DFT results

GGA-PBEsol gives a 4-atom Cu cluster on bare hexagonal La2O3(0001) (lowest-energy structure found, unreacted with the surface) (remark: the same calculation in r2SCAN+rVV10 missed its lab check) an Eb = [n E_adatom/slab − E_cluster/slab − (n − 1) E_slab]/n of 1.34 eV, an adatom detachment energy (one atom, final state an isolated adatom) of 2.03 eV, an E/atom above the bulk metal of 1.49 eV, an Eb/n relative to isolated gas-phase atoms (positive = bound) of 2.59 eV and a binding energy relative to separate adsorbed clusters of 2 and 2 atoms (positive if bound) of 1.45 eV. GGA-PBEsol predicts that a 5-atom Ti cluster on CH3-terminated Si(111), with one CH3 per top-layer Si atom (lowest-energy structure found, unreacted with the surface) (remark: the same calculation in r2SCAN+rVV10 missed its lab check; an atom lies within the surface; may include a change of the surface itself; includes the cost of raising sunken adatoms to the surface; rests on an intact structure that is metastable against reacting with the surface) has an Eb = [n E_adatom/slab − E_cluster/slab − (n − 1) E_slab]/n of -0.04 eV and an adatom detachment energy (one atom, final state an isolated adatom) of 1.28 eV. GGA-PBEsol gives a 2-atom Rh cluster on Si0.5Ge0.5(100)-(2×1), with one H on each dimer atom (lowest form found, including any reaction with the surface) (remark: the same calculation in r2SCAN+rVV10 missed its lab check; an atom lies within the surface; it reacts with the surface, and a lower structure may well be missing) an Eb = [n E_adatom/slab − E_cluster/slab − (n − 1) E_slab]/n of -0.12 eV, an E/atom above the bulk metal of 0.85 eV and an Eb/n relative to isolated gas-phase atoms (positive = bound) of 5.83 eV. rev-vdW-DF2 gives a 3-atom platinum cluster on the bare (0001) face of β-Si3N4 (lowest-energy structure found, unreacted with the surface) (remark: the same calculation in r2SCAN+rVV10 missed its lab check; a much lower form may have been missed; the surface is metastable, as it has a lower form) an Eb = [n E_adatom/slab − E_cluster/slab − (n − 1) E_slab]/n of 0.20 eV, an adatom detachment energy (one atom, final state an isolated adatom) of 0.23 eV and an E/atom above the bulk metal of 0.17 eV. r2SCAN+rVV10 gives a 6-atom Au cluster on Ru(0001), with a full layer of H in fcc hollows (lowest-energy structure found, unreacted with the surface) (remark: this method missed its lab check; a larger cell may hold a lower, longer shape; rests on an intact structure that is metastable against reacting with the surface) an Eb = [n E_adatom/slab − E_cluster/slab − (n − 1) E_slab]/n of 0.69 eV, an adatom detachment energy (one atom, final state an isolated adatom) of 0.86 eV, an E/atom above the bulk metal of 0.90 eV, an Eb/n relative to isolated gas-phase atoms (positive = bound) of 2.92 eV, a binding energy relative to separate adsorbed clusters of 4 and 2 atoms (positive if bound) of 1.31 eV and a binding energy relative to separate adsorbed clusters of 3 and 3 atoms (positive if bound) of 0.84 eV. GGA-PBEsol predicts that 5 Pd atoms clustered on an α-cristobalite SiO2(101) surface having 4.9 single surface hydroxyls (one OH per Si) per nm² (lowest-energy structure found, unreacted with the surface) (remark: the same calculation in r2SCAN+rVV10 missed its lab check; may include a change of the surface itself; a cluster changed between flat and heaped in this method; the flat form isn't level) has an Eb = [n E_adatom/slab − E_cluster/slab − (n − 1) E_slab]/n of 0.78 eV, an adatom detachment energy (one atom, final state an isolated adatom) of 1.23 eV, an E/atom above the bulk metal of 2.07 eV and an Eb/n relative to isolated gas-phase atoms (positive = bound) of 2.38 eV. RPBE gives Al_2 cluster on the clean ZrN(100) surface (lowest-energy structure found, unreacted with the surface) (remark: the same calculation in r2SCAN+rVV10 missed its lab check) an Eb = [n E_adatom/slab − E_cluster/slab − (n − 1) E_slab]/n of 0.25 eV, an adatom detachment energy (one atom, final state an isolated adatom) of 0.49 eV, an E/atom above the bulk metal of 0.22 eV and an Eb/n relative to isolated gas-phase atoms (positive = bound) of 2.94 eV. RPBE gives adsorbed W cluster of size n = 2 on Pt(111) (lowest-energy structure found, unreacted with the surface) (remark: the same calculation in r2SCAN+rVV10 missed its lab check) an Eb = [n E_adatom/slab − E_cluster/slab − (n − 1) E_slab]/n of -0.17 eV, an adatom detachment energy (one atom, final state an isolated adatom) of -0.34 eV, an E/atom above the bulk metal of 1.93 eV and an Eb/n relative to isolated gas-phase atoms (positive = bound) of 5.73 eV. r2SCAN+rVV10 gives Au_5/graphene (lowest-energy structure found, unreacted with the surface) (remark: this method missed its lab check; a larger cell may hold a lower, longer shape) an Eb = [n E_adatom/slab − E_cluster/slab − (n − 1) E_slab]/n of 1.59 eV, an adatom detachment energy (one atom, final state an isolated adatom) of 1.83 eV, an E/atom above the bulk metal of 1.73 eV, an Eb/n relative to isolated gas-phase atoms (positive = bound) of 2.09 eV and a binding energy relative to separate adsorbed clusters of 3 and 2 atoms (positive if bound) of 1.86 eV. RPBE gives a 2-atom Cu cluster on bare TaC(100) (lowest form found, unreacted with the surface) (remark: the same calculation in r2SCAN+rVV10 missed its lab check) an Eb = [n E_adatom/slab − E_cluster/slab − (n − 1) E_slab]/n of 0.43 eV, an adatom detachment energy (one atom, final state an isolated adatom) of 0.87 eV, an E/atom above the bulk metal of 0.85 eV and an Eb/n relative to isolated gas-phase atoms (positive = bound) of 2.19 eV. GGA-PBEsol gives a 4-atom Ta cluster on Ir(111) (lowest form found, unreacted with the surface) (remark: the same calculation in r2SCAN+rVV10 missed its lab check; rests on an intact structure that is metastable against reacting with the surface) an Eb = [n E_adatom/slab − E_cluster/slab − (n − 1) E_slab]/n of -0.35 eV, an adatom detachment energy (one atom, final state an isolated adatom) of -0.34 eV, an E/atom above the bulk metal of 0.47 eV, an Eb/n relative to isolated gas-phase atoms (positive = bound) of 8.46 eV and a binding energy relative to separate adsorbed clusters of 2 and 2 atoms (positive if bound) of -0.34 eV. RPBE predicts that W_5 cluster on the clean Ti-terminated TiN(111) surface (lowest-energy structure found, unreacted with the surface) (remark: the same calculation in r2SCAN+rVV10 missed its lab check; the program warned about an electronic state; the slab's magnetism may be an artefact) has an Eb = [n E_adatom/slab − E_cluster/slab − (n − 1) E_slab]/n of 1.20 eV and an adatom detachment energy (one atom, final state an isolated adatom) of 1.23 eV. GGA-PBEsol predicts that a 3-atom Mn cluster on the bare m-HfO2(-111) surface (lowest-energy structure found, unreacted with the surface) (remark: the same calculation in r2SCAN+rVV10 missed its lab check; rests on an intact structure that is metastable against reacting with the surface) has an Eb = [n E_adatom/slab − E_cluster/slab − (n − 1) E_slab]/n of 0.66 eV and an adatom detachment energy (one atom, final state an isolated adatom) of 1.10 eV. rev-vdW-DF2 gives a 5-atom Sn cluster on bare MgO(100) (lowest form found, unreacted with the surface) (remark: the same calculation in r2SCAN+rVV10 missed its lab check) an Eb = [n E_adatom/slab − E_cluster/slab − (n − 1) E_slab]/n of 1.41 eV, an adatom detachment energy (one atom, final state an isolated adatom) of 1.50 eV and a binding energy relative to separate adsorbed clusters of 3 and 2 atoms (positive if bound) of 1.91 eV. GGA-PBEsol predicts that adsorbed Cu cluster of size n = 3 on Mo(110) (lowest-energy structure found, unreacted with the surface) (remark: the same calculation in r2SCAN+rVV10 missed its lab check) has an Eb = [n E_adatom/slab − E_cluster/slab − (n − 1) E_slab]/n of 0.20 eV, an adatom detachment energy (one atom, final state an isolated adatom) of 0.33 eV, an E/atom above the bulk metal of 0.13 eV and an Eb/n relative to isolated gas-phase atoms (positive = bound) of 3.94 eV. r2SCAN+rVV10 predicts that a 3-atom Ta cluster on bare Ge(100), with buckled dimers (p(2×2)) (lowest form found, including any reaction with the surface) (remark: this method missed its lab check; may include a change of the surface itself; an atom lies within the surface; it reacts with the surface, and a lower structure may well be missing) has an Eb = [n E_adatom/slab − E_cluster/slab − (n − 1) E_slab]/n of 0.51 eV, an E/atom above the bulk metal of 1.01 eV and an Eb/n relative to isolated gas-phase atoms (positive = bound) of 7.30 eV. r2SCAN+rVV10 gives a 3-atom Ir cluster on monolayer MoTe2 (lowest form found, unreacted with the surface) (remark: this method missed its lab check; rests on an intact structure that is metastable against reacting with the surface) an Eb = [n E_adatom/slab − E_cluster/slab − (n − 1) E_slab]/n of 0.85 eV, an adatom detachment energy (one atom, final state an isolated adatom) of 2.16 eV, an E/atom above the bulk metal of 3.29 eV and an Eb/n relative to isolated gas-phase atoms (positive = bound) of 4.29 eV. r2SCAN+rVV10 predicts that Ag_5 cluster on the clean GaAs(110) surface (lowest-energy structure found, unreacted with the surface) (remark: this method missed its lab check; the flat form isn't level) has an Eb = [n E_adatom/slab − E_cluster/slab − (n − 1) E_slab]/n of 0.50 eV, an adatom detachment energy (one atom, final state an isolated adatom) of 0.38 eV, an E/atom above the bulk metal of 0.80 eV, an Eb/n relative to isolated gas-phase atoms (positive = bound) of 2.37 eV and a binding energy relative to separate adsorbed clusters of 3 and 2 atoms (positive if bound) of 0.25 eV. rev-vdW-DF2 predicts that a 2-atom Ru cluster on a free monolayer of MoS2, with one top S in 16 missing (lowest form found, unreacted with the surface) (remark: the same calculation in r2SCAN+rVV10 missed its lab check; each separated part has a vacancy of its own) has an Eb = [n E_adatom/slab − E_cluster/slab − (n − 1) E_slab]/n of -0.22 eV and an adatom detachment energy (one atom, final state an isolated adatom) of -0.44 eV. RPBE gives Al_5 cluster on the clean W-terminated WC(0001) surface (lowest-energy structure found, unreacted with the surface) (remark: the same calculation in r2SCAN+rVV10 missed its lab check; a larger cell may hold a lower, longer shape) an Eb = [n E_adatom/slab − E_cluster/slab − (n − 1) E_slab]/n of 0.90 eV, an adatom detachment energy (one atom, final state an isolated adatom) of 1.24 eV, an E/atom above the bulk metal of -0.52 eV, an Eb/n relative to isolated gas-phase atoms (positive = bound) of 3.68 eV and a binding energy relative to separate adsorbed clusters of 3 and 2 atoms (positive if bound) of 1.29 eV. rev-vdW-DF2 gives a supported In_6 cluster on hydroxylated α-Al2O3(0001) at a bridging-OH density of 15.3 nm⁻² (lowest-energy structure found, unreacted with the surface) (remark: the same calculation in r2SCAN+rVV10 missed its lab check) an Eb = [n E_adatom/slab − E_cluster/slab − (n − 1) E_slab]/n of 0.85 eV, an adatom detachment energy (one atom, final state an isolated adatom) of 1.38 eV, an Eb/n relative to isolated gas-phase atoms (positive = bound) of 1.73 eV, a binding energy relative to separate adsorbed clusters of 4 and 2 atoms (positive if bound) of 1.58 eV and a binding energy relative to separate adsorbed clusters of 3 and 3 atoms (positive if bound) of 2.14 eV. GGA-PBEsol predicts that a 4-atom Al cluster on bare GaN(10-10) (lowest form found, unreacted with the surface) (remark: the same calculation in r2SCAN+rVV10 missed its lab check) has an Eb = [n E_adatom/slab − E_cluster/slab − (n − 1) E_slab]/n of 0.68 eV, an adatom detachment energy (one atom, final state an isolated adatom) of 1.17 eV, an E/atom above the bulk metal of 0.17 eV, an Eb/n relative to isolated gas-phase atoms (positive = bound) of 3.64 eV and a binding energy relative to separate adsorbed clusters of 2 and 2 atoms (positive if bound) of 1.11 eV. RPBE predicts that a 2-atom Ru cluster on bare C54-TiSi2(001) (minimum-energy geometry found, adsorbate–surface reaction allowed) (remark: the same calculation in r2SCAN+rVV10 missed its lab check; may include a change of the surface itself; it reacts with the surface, and a lower structure may well be missing; the thin slab distorts; the surface is metastable, as it has a lower form) has an Eb = [n E_adatom/slab − E_cluster/slab − (n − 1) E_slab]/n of -0.51 eV, an E/atom above the bulk metal of -0.07 eV and an Eb/n relative to isolated gas-phase atoms (positive = bound) of 6.05 eV. rev-vdW-DF2 predicts that a 5-atom Ag cluster on bare InP(110) (lowest form found, unreacted with the surface) (remark: the same calculation in r2SCAN+rVV10 missed its lab check; may include a change of the surface itself; rests on an intact structure that is metastable against reacting with the surface; the flat form isn't level) has an Eb = [n E_adatom/slab − E_cluster/slab − (n − 1) E_slab]/n of 0.45 eV, an E/atom above the bulk metal of 0.61 eV, an Eb/n relative to isolated gas-phase atoms (positive = bound) of 2.15 eV and a binding energy relative to separate adsorbed clusters of 3 and 2 atoms (positive if bound) of 0.11 eV.